## Mo3MnInSnC2 (space group P3m1), 1 + 1 superlattice
DFT (PBEsol) results
net magnetization: 0.14 Bohr magnetons per atom

## rhombohedral SmInSe₂ (samarium indium selenide) (space group No. 166)
PET-OMat-S (machine-learned potential) results
modulus of rigidity (Hill average): 21.44 GPa
VRH Young's modulus: 53.55 GPa
single-crystal elastic constant C11: 64.80 GPa
single-crystal elastic constant C12: 17.13 GPa
single-crystal elastic constant C13: 23.07 GPa
single-crystal elastic constant C33: 63.63 GPa

## Hf2Ir3 (space group I4/mmm)
rSCAN results
remark: doubtful: it includes the strain energy of another functional's geometry
E_f: -0.81 eV per atom

## Zr4CoIr (space group I422)
optB88-vdW results
density of states N(E) averaged over approximately E_F ± 0.4 eV: 1.149 states/eV per atom

## hexagonal Zr-Pd-Ga compound ZrPdGa (space group No. 194)
vdW-DF-cx results
mean atomic volume: 16.9 A^3/atom

## orthorhombic ordered Hf₀.₅Ti₀.₅In₀.₅Al₀.₂₅Ga₀.₂₅ (space group No. 25), 1 + 1 superlattice
HSE06 hybrid DFT results
mean atomic volume: 18.7 A^3/atom

## tetragonal Y₃PSbAs (space group No. 123), 1 + 1 superlattice
HSE06 hybrid DFT results
E_f: -1.63 eV per atom

## tetragonal ordered LaYMgAl₀.₅Ga₀.₅ (space group No. 99), 1 + 1 superlattice
PET-OMat-S (machine-learned potential) results
single-crystal elastic constant C44: 40.03 GPa
VRH Poisson's ratio: 0.276
longitudinal wave velocity of the polycrystalline aggregate: 3.958 km s⁻¹
transverse wave speed c_T in a polycrystalline solid: 2.203 km s⁻¹
Θ_D (elastic): 243.0 K

## tetragonal Mg-Cd-Co-Cu compound Mg₂Cd₂CoCu₃ (space group No. 123), 2 + 2 superlattice
r2SCAN meta-GGA results
remark: doubtful
mean atomic volume: 15.4 A^3/atom

## hexagonal Ti-Zn-Ga compound TiZnGa (space group No. 194)
r2SCAN meta-GGA results
mean atomic volume: 15.1 A^3/atom

## orthorhombic TaMoS₃Se (space group No. 26)
r²SCAN+rVV10 results
density of states N(E) averaged over approximately E_F ± 0.4 eV: 0.420 states/eV per atom

## Y3Sc3Zn2N2 (space group R-3m), 1 + 1 superlattice
optB88-vdW results
density of states N(E) averaged over approximately E_F ± 0.4 eV: 0.820 states/eV per atom

## rhombohedral Y₂CSe (space group No. 160)
evGW0@PBEsol results
calculated VBM–CBM gap: 0.80 eV

## LuHfMnNi2 (space group Pmmn), 2 + 2 superlattice
DFT (PBEsol) results
E_f: -0.28 eV per atom

## BaSrTi2O6 (space group Pmm2), 2 + 2 superlattice
r2SCAN meta-GGA results
conduction-band effective mass: 0.70 m_0

## α-iron disilicide
DFT-LDA results
E_f: -0.55 eV per atom
measured: formation enthalpy = -77.8 kJ/mol (tetragonal)

## monoclinic KTiO₃ (potassium titanium oxide) (space group No. 12)
DFT (PBEsol) results
modulus of rigidity (Hill average): 52.14 GPa
VRH Young's modulus: 135.2 GPa
maximum zone-centre vibrational frequency of the computational cell: 908.8 cm^-1
VRH Poisson's ratio: 0.296
longitudinal wave velocity of the polycrystalline aggregate: 6.997 km s⁻¹
transverse wave speed c_T in a polycrystalline solid: 3.763 km s⁻¹

## hexagonal Nb₄P₂BN (space group No. 187), 2 + 2 superlattice
DFT (PBEsol) results
E_f: -0.99 eV per atom

## monoclinic NiSnBiSb (nickel tin bismuth antimonide) (space group No. 6), 1 + 1 superlattice
rSCAN results
density of states N(E) averaged over approximately E_F ± 0.4 eV: 0.575 states/eV per atom

## SrAuSnPb (space group C2/m), 2 + 2 superlattice
PET-OMAD-S (machine-learned potential) results
E_f: -0.49 eV per atom

## tetragonal Mn-Fe-Ga compound Mn₂FeGa (space group No. 123)
HSE06 hybrid DFT results
calculated VBM–CBM gap: 0.00 eV

## orthorhombic Co-Cu compound CoCu₂ (space group No. 63)
optB88-vdW results
net magnetization: 0.47 Bohr magnetons per atom

## tetragonal B₂AsP (space group No. 115), 2 + 2 superlattice
MGGAC results
calculated VBM–CBM gap: 1.49 eV

## tetragonal LaVN₂ (lanthanum vanadium nitride) (space group No. 123)
r²SCAN+rVV10 results
remark: doubtful: it includes the strain energy of another functional's geometry
E_f: -1.45 eV per atom